When the formation of P(O)(OH)2(OSiH(OH)(SiH3)) and SiH4 from H3PO4 and SiH(OH)(SiH3)2 in water (un-ionized molecules at 1 M in pure water, without explicit solvation) is calculated with DLPNO-CCSD(T)/CBS//B3LYP-D4 plus ωB97M-V/SMD solvation (remark: checked against only a few measurements), the ΔG of reaction (25 °C) is -101.3 kJ/mol.
When a boron substitutional on hafnium (B_Hf) in monoclinic hafnium oxide (P21/c, monoclinic) (charge -1, C1 symmetry, local vibrational mode: the 2nd highest of 3) is calculated with HSE06 at r²SCAN's lattice (remark: its lab check passed, but had no case like this), the harmonic vibrational wavenumber is 1168 cm-1.
When the reaction WO(C2H5)Cl3* → WOCl3* + C2H5* on W(110) is calculated with rev-vdW-DF2 (remark: this method puts whole depositions too far uphill), the reaction energy at infinite separation of the adsorbed species is -1.01 eV.
When the gas-phase ion-pair formation e⁻ + GeHMeCl2 → GeHCl2⁻ + CH3⁺ + e⁻ is calculated with ωB97M-V//ωB97X-D3(BJ) (remark: not checked against measurements), the thermochemical threshold Eth(0 K) is 10.06 eV.
When slip by 1/3[11-20] on (0001) in TiSi2 (P6222) (between atomic planes 2.19 Å apart) is calculated with r²SCAN, the magnitude of the slip vector is 4.706 Å.
We ran B3LYP-D4/C-PCM on intermediate 1 for Si-N scission in Si(NH2)2F-NHSiH3 (Si3N4 cluster model) by aqueous NH2O⁻ (3 further explicit waters, etchant at 1 mol/L, associative path; at this point: adduct) and found that its length of the Si–N bond to the leaving group is 1.754 Å, its Si–O bond distance (new bond) is 1.775 Å and its bond angle between the newly attached and departing groups is 95 °.
When the removal of one surface atom as H2O(g) on rearranged form of amorphous SiO2 with OH, after adsorbing 5.5 HCl per nm² (1.45 nm² cell) is calculated with RPBE//r²SCAN+rVV10 (remark: not checked against measurements; a rebuilt layer, which a real surface needn't reach; an upper bound; one patch of a glass that a learned potential made), the energy of removal at the most favourable site found, using surface ligands where any are needed is 0.43 eV.
We ran RPBE on rescaled r²SCAN geometries on the Ti-N pair (Ti on Ir's site and interstitial N) in Ir (Fm-3m) (108-site supercell, 3.22 Å apart, sharing 2 host neighbours, N beside 4 Ir) (remark: not checked against measurements) and found that its Eb (positive if bound) is -0.004 eV.
When the etch step (*N)2(*NH)SiF + HF(g) → (*N)2SiF2···*NH2 (HF adding across the Si-N back bond (to *NH); biaxially strained by -4%) on β-Si3N4(0001) with 6.0 NH2 and 6.0 NH per nm² (1.38 nm² cell) is calculated with transition-state theory on HSE06-D3(BJ)//r²SCAN+rVV10 with a ωB97M-V cluster correction (remark: r2SCAN+rVV10 missed its lab check on barriers; a lower path may exist), the log10 of the rate of passage through the TS in s⁻¹ per free site from the gas-phase reactant at 1 Torr and 25 °C is -15.9, the log10 of the rate of passage through the TS in s⁻¹ per free site from the gas-phase reactant at 1 Torr and 250 °C is -8.1, the log10 of the rate of passage through the TS in s⁻¹ per free site from the gas-phase reactant at 1 Torr and 600 °C is -4.0, the log₁₀ of the surface reaction rate constant k (s⁻¹) from the adsorbed state at 25 °C is -13.1, the log₁₀ of the surface reaction rate constant k (s⁻¹) from the adsorbed state at 250 °C is -2.4 and the log₁₀ of the surface reaction rate constant k (s⁻¹) from the adsorbed state at 600 °C is 3.2.
When the gas-phase dissociative ionization e⁻ + GaH3(NMe3) → GaH2(NMe3)⁺ + H + 2 e⁻ is calculated with ωB97M-V//ωB97X-D3(BJ) (remark: not checked against measurements), the thermochemical threshold Eth(0 K) is 8.85 eV.
When an In atom (neighbours O at 2.05, 2.07, 2.08, 2.15 and 2.44 Å; nearest metal Zn at 3.00 Å; 4.94 Å from the defect) at an O vacancy (charge +1; the missing O was bonded to 1 In, 1 Ga and 1 Zn; nearest metals Ga at 1.7 Å, Zn at 1.9 Å, In at 2.3 Å, Ga at 2.8 Å and Ga at 3.3 Å) in amorphous InGaZnO4 of low density (5.53 g/cm³) is calculated with r²SCAN (remark: not checked against measurements; a learned potential made the glass; this method's Ga and In couplings were 30 to 70% too small in two measured radicals; the isotropic part lacks core polarization; this form is never the stable one in HSE06), the ¹¹⁵In isotropic hyperfine coupling constant is 85.3 MHz, the principal value of A(¹¹⁵In) with the smallest magnitude is 80.4 MHz, the ¹¹⁵In HFCC (intermediate-magnitude principal component) is 80.9 MHz and the ¹¹⁵In hyperfine interaction along the principal axis of strongest coupling is 94.5 MHz.
We ran PBE0-D3(BJ)//ωB97X-D3(BJ) on the gas-phase reaction HfCpCl3 + Si(OH)(OSiH3)3 → Hf(OSi(OSiH3)3)Cl3 + CpH (second reactant: a molecular model of a lone silanol; surface modeled: silica) (remark: not checked against measurements) and found that its heat of reaction ΔH at 298 K is 9.0 kJ/mol.
When CH2C(CH2)CH2O* + O* -> CH2C(CH)CH2O* + OH* on Ru (10-15) is calculated with RPBE//rev-vdW-DF2, the ΔE‡ from the separately adsorbed reactants is 2.09 eV.
We ran GGA-PBEsol on a 2-atom Ta cluster on bare TiN(100) (lowest form found, unreacted with the surface) (remark: the same calculation in r2SCAN+rVV10 missed its lab check) and found that its average adatom–adatom binding energy per atom of the cluster, isolated-adatom reference (positive = attractive) is 1.40 eV, its dissociation energy for loss of one atom as an isolated adatom is 2.80 eV, its energy per metal atom referenced to the bulk phase of the metal is 2.80 eV and its per-atom atomization energy of the supported cluster, to free atoms and the bare surface is 6.13 eV.
We ran B2GP-PLYP-D3(BJ)//ωB97X-D3(BJ) on the gas-phase ion-pair formation e⁻ + GaMe(NCO) → Ga(NCO)⁻ + CH3⁺ + e⁻ (remark: not checked against measurements) and found that its thermochemical threshold Eth(0 K) is 10.37 eV.
When the C interstitial at the asymmetric Σ75 (3 -4 0)/(2 -11 10) GB (θ = 52.2°) in CsCl-structured RuAl (site no. 2 of 125 in order of increasing energy from a machine-learning potential, 0.75 solutes per nm²) is calculated with r²SCAN, the smallest distance between an carbon atom and any ruthenium atom is 1.95 Å, the Bader partial charge on the C solute is -1.37 e and the Voronoi polyhedron volume of the C impurity is 8.2 Å3.
We ran r²SCAN+rVV10 on SiHMe(OEt)2 adsorbed on bare Cu(111) (molecularly adsorbed at 0.67 per nm²) and found that its deformation energy of the substrate is 0.05 eV, its E_def(adsorbate) is 0.08 eV, its interaction energy of the deformed adsorbate and surface is -1.31 eV and its nonlocal dispersion contribution to the adsorption energy is -0.64 eV.
We ran transition-state theory with Eckart tunneling on PBE0-D3(BJ)//ωB97X-D3(BJ) on the gas-phase reaction Si(CH3)3(NHSi(CH3)3) + Si(NH2)4 → Si(CH3)3(NH2) + Si(CH3)3(NHSi(NH2)3) (second reactant: a molecular model of an amino group; surface modeled: silicon nitride) (remark: not checked against measurements; part of the path wasn't followed, so the barrier may be higher) and found that its log₁₀ of the rate coefficient in cm³ molecule⁻¹ s⁻¹ at 100 °C in the high-pressure limit is -34.3, its log₁₀ of the rate coefficient in cm³ molecule⁻¹ s⁻¹ at 200 °C in the high-pressure limit is -30.7, its log₁₀ of the rate coefficient in cm³ molecule⁻¹ s⁻¹ at 300 °C in the high-pressure limit is -28.4 and its log₁₀ of the rate coefficient in cm³ molecule⁻¹ s⁻¹ at 400 °C in the high-pressure limit is -26.7.
When a-InWZnO_x (In:W:Zn = 3:1:2) is calculated with r²SCAN (remark: a learned potential made the glass; not checked against measurements), the proportion of In atoms with CN = 4 is 2 %, the proportion of In atoms with CN = 5 is 43 %, the proportion of In atoms with CN = 6 is 52 % and the proportion of In atoms with CN = 7 is 2 %.
We ran rev-vdW-DF2 on the surface reaction Al(C2H5)3Cl_ads → Al(C2H5)2Cl_ads + C2H5_ads on Al3Ta(110), Al termination (remark: this method missed its lab check; only an estimate, as no saddle converged) and found that its activation energy from the adsorbed reactant is 0.43 eV.
We ran r²SCAN on HSE06 geometries on a complex of a carbon interstitial and an indium substitutional (C_i–In_Si) in diamond cubic silicon (charge 0, spin 1/2, about Cs symmetry, nucleus: Si with 4 Si at 2.33 to 2.36 Å, 3.16 Å from the atom with the most spin, mean of 2 alike) (remark: sensitive to the k-mesh) and found that its net spin within the atom's Voronoi cell is 0.036 electrons.
We ran HSE06-D3(BJ)//r²SCAN+rVV10 on the etch step (*NH)(*O)SiF2 + HCl(g) → (*O)SiClF2···*NH2 (HCl adding across the Si-N back bond; once the site has reacted with 1 HF) on amorphous Si2N2O with NH2, OH and NH surface densities of 1.7, 3.4 and 3.4 nm⁻², respectively (Si center with initial d(Si–F) = 1.58, 1.60 Å, d(Si–O) = 1.62 Å and d(Si–N) = 1.68 Å, cell area 1.18 nm²) (remark: one patch of a glass that a learned potential made; one site of one small amorphous model; other bonds change too; the saddle covers only a later part of the step; the surface is metastable, as it has a lower form) and found that its calculated HOMO–LUMO gap of the thin slab at the transition state, including surface states is 5.16 eV.
We ran r²SCAN+rVV10 on AlCl3 adsorbed on a fluorinated α-Al2O3(0001) surface bearing 5.1 terminal F/nm² and 5.1 bridging F/nm² (molecularly adsorbed at 0.73 per nm²) (remark: not checked against measurements) and found that its E(adsorbate/surface) − E(surface) − ½E(Al2Cl6) is -0.88 eV.
We ran CCSD(T)//ωB97X-D3(BJ) on the reaction RuO2F2(g) + e⁻ → RuO2F⁺(g) + F⁻(g) + e⁻ (remark: not checked against measurements; some of this molecule's thresholds have a large triples correction; a ground state's spin is unsure; spin-contaminated) and found that its thermochemical threshold Eth(0 K) is 10.75 eV.